Q: What does PBEsol + Boltzmann transport with a constant mean free path give for YCoSi2 in Cmcm (r2SCAN structure, axes c < a < b) (remark: not checked against measurements)?
A: The transverse orbital magnetoresistance Δρ/ρ at Bλ = 100 T nm (averaged over three axes) is 1.3 %, the transverse orbital magnetoresistance Δρ/ρ at Bλ = 1000 T nm (averaged over three axes) is 38 %, the orbital contribution to the longitudinal magnetoresistance at Bλ = 100 T nm, averaged over x, y and z is 0.65 % and the orbital contribution to the longitudinal magnetoresistance at Bλ = 1000 T nm, averaged over x, y and z is 15 %.